{"formula": "TiLi", "sg": "P4/nmm", "xc": "DFT (PBEsol)", "lowest zone-center optical phonon frequency (negative if imaginary) [cm^-1]": 130.8}
{"formula": "HgAlSeI", "sg": "P3m1", "xc": "DFT (PBEsol)", "remark": "doubtful: it relaxed to a cell whose proportions differ from the given one's by over 8%", "mean atomic volume [Å³/atom]": 30.8}
{"formula": "MgCd₂Zn₃Se₆", "sg": "P3m1", "xc": "r2SCAN+D3(BJ)-ATM", "calculated minimum direct energy gap [eV]": 1.372}
{"formula": "ordered Al₀.₇₅In₀.₂₅As", "sg": "P-43m", "case": "at 1.5 GPa", "xc": "r2SCAN meta-GGA", "remark": "without LO-TO splitting", "top zone-centre optical mode [cm^-1]": 376}
{"formula": "Zr₂N₂Se", "sg": "P6₃/mmc", "case": "-0.5% biaxial strain in the (0001) plane", "xc": "DFT (PBEsol)", "elastic strain energy [meV/atom]": 0.792, "average in-plane stress (σ_xx + σ_yy)/2 (tensile > 0) [GPa]": -1.717}
{"formula": "Ti₃S₂Se₃Te", "sg": "P3m1", "case": "+5.4% shear strain between [11-20] and [1-100]", "xc": "r2SCAN+rVV10", "lowest zone-center optical phonon frequency (negative if imaginary) [cm^-1]": 22.66}
{"formula": "Ti₃NbC", "sg": "Pm-3m", "xc": "HSE06 hybrid DFT", "mean atomic volume [Å³/atom]": 14.9}
{"formula": "magnesium germanium nitride", "sg": "R3m", "case": "+3% biaxial strain in the (10-10) plane", "xc": "r2SCAN meta-GGA", "mean atomic volume [Å³/atom]": 12.4}
{"formula": "Ti₂Ru₃PtAl₂", "sg": "P4/mmm", "xc": "optB88-vdW", "ΔH_f [eV atom⁻¹]": -0.88}
{"formula": "Hf3NbCN3", "sg": "Pmmm", "case": "on the lattice of Hf3ZrCN3", "xc": "r2SCAN meta-GGA", "mean nearest-neighbor separation [Å]": 2.273, "average distance from the Nb site to its 6 nearest neighbors [Å]": 2.301}
{"formula": "ordered Cd₀.₇₅Zn₀.₂₅S₀.₇₅Te₀.₂₅", "sg": "P3m1", "case": "-3% biaxial strain in the (0001) plane", "xc": "DFT-LDA", "elastic strain energy [meV/atom]": 13.89, "average in-plane stress (σ_xx + σ_yy)/2 (tensile > 0) [GPa]": -3.061}
{"formula": "Si7C", "sg": "Pmm2", "case": "-0.8% uniaxial strain along [100]", "xc": "HSE06 hybrid DFT", "elastic strain energy [meV/atom]": 0.943, "uniaxial stress (tension positive) [GPa]": -0.676}
{"formula": "CaNi3B", "sg": "P4mm", "xc": "LDA (VWN)", "electronic DOS in a window of about ±0.2 eV centered on the Fermi energy [states/eV per atom]": 0.495}
{"formula": "PtCu", "sg": "P4/nmm", "xc": "PET-MAD-S 1.6 (machine-learned potential)", "ΔH_f [eV atom⁻¹]": -0.09}
{"formula": "ordered Sb₂Se₂Te₀.₅S₀.₅", "sg": "P2/m", "case": "-0.5% biaxial strain in the (001) plane", "xc": "r2SCAN+D3(BJ)", "mean atomic volume [Å³/atom]": 27.4}
{"formula": "Al₃NPAs", "sg": "P3m1", "case": "+2% uniaxial strain along [1-100], other dimensions held", "xc": "r2SCAN meta-GGA", "lowest zone-center optical phonon frequency (negative if imaginary) [cm^-1]": 53.04}